Computed values

Crystal, System, Functional, Remark, Result
BCl3 adsorbate on the (101) surface of α-cristobalite SiO2 with a single silanol coverage of 4.9 per nm², "molecular adsorption, coverage 0.61 nm⁻²", rev-vdW-DF2//r2SCAN+rVV10, the same calculation in r2SCAN+rVV10 missed its lab check, adsorption energy (negative if bound) -0.58 eV
amorphous InGaZnO4 of low density (5.24 g/cm³), "Zn atom (bonded to 4 O; 2.03 Å from the defect) at an O vacancy (charge +2; the missing O was bonded to 1 Ga and 2 Zn; nearest metals Zn at 1.9 Å, Zn at 2.0 Å, Ga at 2.2 Å, Zn at 3.3 Å and Ga at 3.5 Å)", r2SCAN, "not checked against measurements; a learned potential made the glass; without the cell's charged background, about 0.2 eV higher per unit of positive charge; with the core hole its sign may differ", initial-state Zn 1s binding-energy shift (relative to its element's mean in the defect-free film) 0.09 eV; initial-state Zn 1s binding-energy shift (relative to the same atom without the defect) 0.17 eV